{"formula": "reaction CHCHCHCHCCH* + O* → CHCHCCHCCH* + OH* on the Ir(100) surface", "xc": "RPBE//rev-vdW-DF2", "activation barrier from the separately adsorbed reactants [eV]": 1.40}
{"formula": "reaction of adsorbed RhF₆ with adsorbed B to give adsorbed RhF₅ and adsorbed BF on Rh(111) pre-covered with 23.8 B atoms per nm²", "case": "lateral cell area: 1.01 nm²", "xc": "optB88-vdW//rev-vdW-DF2", "remark": "the same calculation in rev-vdW-DF2 missed its lab check on clean surfaces' barriers; the surface itself rearranges; the layer rearranges into a lower form than its reference; an adsorbed state may be short-lived; the layer has a lower arrangement that the search missed; the barrier may be too high, as the path starts above the reactants' lowest state; only an estimate, as no saddle converged; further bonds break past the saddle", "activation barrier from the separately adsorbed reactants [eV]": 1.88}